* the gas-phase dissociative electron attachment e⁻ + GeMe2Et → GeMe2⁻ + C2H5: CCSD(T)//ωB97X-D3(BJ) (remark: not checked against measurements) thermodynamic threshold energy at 0 K 1.38 eV